Computed values

Crystal	Case	Functional	Remark	Result
hydroxylated monoclinic HfO2(-111), with 2.3 terminal OH and 2.3 bridging OH per nm²	bis(ethylcyclopentadienyl)ruthenium adsorbed on a full inhibitor layer of (dimethylamino)trimethylsilane (bound by SiMe3(NMe2) + H* → SiC3H9* + C2H7N; 3.1 per nm²), less one molecule per cell,, 1.31 nm² cell	ωB97M-V//r2SCAN+rVV10	not checked against measurements; the reference layer relaxed to a lower form	non-dissociative adsorption energy (negative if bound) -0.91 eV
amorphous MoO3 surface bearing 4.1 OH groups per square nanometer, a model of the native oxide on Mo metal	reaction MoCl5 → MoCl4* + Cl* at a full inhibitor layer of (dimethylamino)trimethylsilane (bound by SiMe3(NMe2) + H* → SiC3H9* + C2H7N; 2.7 per nm²), less one molecule per cell,, 10 Pa gas pressure, 1.46 nm² cell	transition-state theory on optB88-vdW//r2SCAN+rVV10	not checked against measurements; a structure isn't fully relaxed; a surface atom is drawn up, over an unknown barrier; from a constrained structure, not a true saddle; one patch of a glass that a learned potential made; with estimated vibrations	log10[k(400 °C)/s⁻¹] for the adsorbed precursor state reacting 3.3
dried amorphous SiO2, with strained, exposed Si and 1.4 free OH per nm²	HfCl4 adsorbed on a full inhibitor layer of (dimethylamino)trimethylsilane (bound by SiMe3(NMe2) → SiC3H9* + C2H6N*; 0.7 per nm²), 1.45 nm² cell, gas at 10 Pa	transition-state theory on HSE06-D3(BJ)//r2SCAN+rVV10	not checked against measurements; one patch of a glass that a learned potential made; the slab has a lower form; with estimated vibrations	log10 of the equilibrium fractional coverage by the intact molecule at 250 °C, ignoring reactions -4.3
bare TiN(100)	reaction C6H5S* + H2 → PhSH + H* at a full inhibitor layer of benzenethiol (bound by PhSH → C6H5S* + ½ H2; 2.8 per nm²), 1.78 nm² cell	rev-vdW-DF2//r2SCAN+rVV10	r2SCAN+rVV10 missed its lab check on layers' densities and losses; other bonds change too	energy of the separated products relative to the separated reactants 2.08 eV; reaction energy for desorption of the gaseous product 1.38 eV
bare tungsten(110)	reaction MoCl5 → MoCl4* + Cl* at a full inhibitor layer of CF3C2H4SH (bound by CF3C2H4SH → C3H4SF3* + ½ H2; 6.1 per nm²), supercell area of 1.48 nm²	optB88-vdW//r2SCAN+rVV10	not checked against measurements; an inhibitor lifts off the surface, over an unknown barrier; includes a rearrangement of the surface; the inhibitors move aside, over an unknown barrier; the top may be a constrained point on the way into the layer	ETS relative to the separated reactants 3.33 eV; ΔE‡ shift of the TS level by the inhibitor (inhibited − uninhibited, best site on each) 9.32 eV
bare ruthenium(0001)	reaction C4H11O3Si* + H2O → Si(nBu)(OH)3 + OH* at a full inhibitor layer of butyltrihydroxysilane (bound by Si(nBu)(OH)3 → SiC4H11O3* + ½ H2; 5.1 per nm²), 10 Pa gas pressure, 1.57 nm² cell	transition-state theory on rev-vdW-DF2//r2SCAN+rVV10	r2SCAN+rVV10 missed its lab check on layers' densities and losses; a lower path may exist; an upper limit	log10(r_net / s⁻¹) per site at 150 °C, competing reactions neglected -6.4; log10(r_net / s⁻¹) per site at 250 °C, competing reactions neglected -5.0; log10(r_net / s⁻¹) per site at 350 °C, competing reactions neglected -4.1; log10(r_net / s⁻¹) per site at 450 °C, competing reactions neglected -3.4
bare molybdenum(110)	reaction HfCp2Me2 → Hf(C5H5)2Me* + Me* (HfCp2Me2 = bis(cyclopentadienyl)dimethylhafnium), 10 Pa gas pressure, 1.12 nm² cell	transition-state theory on optB88-vdW//r2SCAN+rVV10	r2SCAN+rVV10 missed its lab check on sticking probabilities; a higher saddle may lie on the way; a lower path may exist; other bonds change too; the adsorbed molecule has a nearly broken bond; the product can fall back, so it assumes a further step that takes 1 s	log10(r_net / s⁻¹) per site at 150 °C, competing reactions neglected 2.0; log10(r_net / s⁻¹) per site at 250 °C, competing reactions neglected 1.5; log10(r_net / s⁻¹) per site at 350 °C, competing reactions neglected -0.3; log10(r_net / s⁻¹) per site at 450 °C, competing reactions neglected -2.4
native cobalt oxide, modelled as wurtzite CoO(0001) with 5.7 bridging OH/nm²	reaction Ru(tmm)(CO)3 → Ru(tmm)(CO)2* + CO (Ru(tmm)(CO)3 = tricarbonyl(trimethylenemethane)ruthenium) at a full inhibitor layer of aniline (bound by aniline + OH* → C6H6N* + H2O; 3.6 per nm²), less one molecule per cell,, 10 Pa gas pressure, 1.40 nm² cell	transition-state theory on r2SCAN+rVV10	not checked against measurements; from a constrained structure, not a true saddle; with estimated vibrations	log10 of the pre-exponential factor for the reaction from the adsorbed state in s⁻¹ at 250 °C 13.0; log10[k(250 °C)/s⁻¹] for the adsorbed precursor state reacting -0.4